Simulation summary

With MACE-MPA-0+D3(BJ) (machine-learned potential), we obtain for ordered CuGa0.5Al0.5Te2 (I-4, #82) (+1.2% strain applied along the [100] axis) a volume of 27 Å³/atom.